Computed values

Q: What does HISS+SOC give for AuKCl2 (P63/mmc)?
A: The theoretical band gap is 5.38 eV.

Q: What does B1WC give for α-quartz GeO2?
A: The theoretical band gap is 5.27 eV.
Experiment gives it a band gap of 6.6 eV (hexagonal, quartz type).

Task: estimate the HSE result for Ge3Si (P-4m2) (at 2 GPa).
Answer: theoretical band gap 1.03 eV

Task: estimate the HSE result for SnZn2CuSr (Imm2).
Answer: theoretical band gap 0.00 eV

Task: estimate the GW (G₀W₀@PBE) result for ZnMgS2 (Cm).
Answer: theoretical band gap 4.05 eV

Task: estimate the M06-HF result for GaAlN2 (R3m) (+0.8% equibiaxial strain in (0001)) (remark: doubtful: the k-points may have missed a band edge, or a crossing of bands).
Answer: theoretical band gap 10.19 eV

Q: What does HSE give for rock-salt TaC (ε = +4.5% along [110], all other strain components zero)?
A: The theoretical band gap is 0.00 eV.

Task: estimate the SG4 result for AlYSi (P-62m).
Answer: theoretical band gap 0.00 eV

Q: What does r²SCAN0 give for YAg2KCl6 (R-3) (in the unit cell of KAg2BiCl6)?
A: The theoretical band gap is 5.80 eV.

Q: What does HSE give for WMoTa2N4 (Amm2)?
A: The theoretical band gap is 0.00 eV.

Q: What does GW (G₀W₀@r²SCAN) give for HfK2Cl2I4 (C2/m) (-1.2% uniaxial strain parallel to [001])?
A: The theoretical band gap is 4.30 eV.

Task: estimate the HSE result for K2GaYO4 (P2/m) (on the lattice of K2GaInO4).
Answer: theoretical band gap 4.60 eV

Q: What does HSE give for Sr2Au2ZnSi5 (Amm2)?
A: The theoretical band gap is 0.00 eV.

Q: What does GGA-PBEsol give for 2H delafossite AlAgO2 (+1.5% equibiaxial strain in (11-20))?
A: The theoretical band gap is 1.37 eV.
Experiment gives unstrained AlAgO2 (β, cristobalite type) a band gap of 2.95 eV.

Task: estimate the AM05 result for Zr2N2Se (P63/mmc) (+0.5% equibiaxial strain in (0001)).
Answer: theoretical band gap 0.31 eV

Task: estimate the HSE06+D3 result for Sr2SCl2 (P-3m1).
Answer: theoretical band gap 4.89 eV